First-principles data

## tetragonal SrSnO3 (I4/mcm), +1.5% biaxial strain in the (001) plane
r2SCAN results
average electron effective mass: 0.29 mₑ